{"formula": "TiMo2SiC4", "sg": "P3m1, no. 156", "case": "P3m1 ordering, 40% unlike pairs", "xc": "DFT (r2SCAN)", "density of states within about 0.4 eV of the Fermi level [states/eV per atom]": 0.560, "energy relative to the P3m1 order with 20% unlike pairs [meV/atom]": 38.30}
{"formula": "Ti3O5", "sg": "C2/m", "xc": "GFN1-xTB (tight binding)", "density of states within about 0.4 eV of the Fermi level [states/eV per atom]": 0.862}
{"formula": "ordered Ni2Si0.25Ge0.75", "sg": "P-6m2, no. 187", "case": "at 8 GPa", "xc": "DFT (PBE)", "density of states within about 0.4 eV of the Fermi level [states/eV per atom]": 0.534}
{"formula": "SnMoS2Se2", "sg": "P3m1, no. 156", "case": "(0001) plane strained biaxially by +1.5%", "xc": "SCAN", "density of states within about 0.4 eV of the Fermi level [states/eV per atom]": 0.172}
{"formula": "Mo3ReS8", "sg": "Imm2, no. 44", "case": "+3.6% [001]/[010] shear strain", "xc": "DFT (PBE)", "density of states within about 0.4 eV of the Fermi level [states/eV per atom]": 0.238}
{"formula": "MnPt2Ni9", "sg": "P-3m1, no. 164", "xc": "DFT (r2SCAN)", "density of states within about 0.4 eV of the Fermi level [states/eV per atom]": 0.846, "spin polarisation near the Fermi level [%]": -58.82, "largest spin moment on one atom [μB]": 3.742}
{"formula": "TiPt3S6Se2", "sg": "P3m1, no. 156", "case": "(0001) plane strained biaxially by +2.4%", "xc": "GFN1-xTB (tight binding)", "density of states within about 0.4 eV of the Fermi level [states/eV per atom]": 0.599, "energy relative to the unstrained cell [meV/atom]": 5.876, "mean in-plane stress, positive in tension [GPa]": 2.388}
{"formula": "Ba2LaFe3O9", "sg": "P-3m1, no. 164", "case": "uniaxial [11-20] strain of +2%", "xc": "DFT-LDA", "density of states within about 0.4 eV of the Fermi level [states/eV per atom]": 0.342, "spin polarisation near the Fermi level [%]": -48.36, "largest spin moment on one atom [μB]": 2.592, "energy relative to the unstrained cell [meV/atom]": 3.636, "uniaxial stress, positive in tension [GPa]": 5.333}
{"formula": "ordered Ta1.5Nb1.5CN2", "sg": "Pm, no. 6", "case": "(010) plane strained biaxially by -1%", "xc": "DFT (PBEsol)", "density of states within about 0.4 eV of the Fermi level [states/eV per atom]": 0.237}
{"formula": "Zr6TiN7", "sg": "R-3m", "case": "+1.5% biaxial strain in the (0001) plane", "xc": "DFT (r2SCAN)", "density of states within about 0.4 eV of the Fermi level [states/eV per atom]": 0.330}
{"formula": "ordered VW0.5Mo0.5Te4", "sg": "P3m1, no. 156", "case": "(0001) plane strained biaxially by -1%", "xc": "DFT (PBE)", "density of states within about 0.4 eV of the Fermi level [states/eV per atom]": 0.294, "spin polarisation near the Fermi level [%]": -19.15, "largest spin moment on one atom [μB]": 1.223}
{"formula": "Nb4CN3", "sg": "C2/m, no. 12", "case": "P-3m1 site ordering", "xc": "DFT (PBE)", "density of states within about 0.4 eV of the Fermi level [states/eV per atom]": 0.307, "energy relative to the Pmm2 order [meV/atom]": -2.282}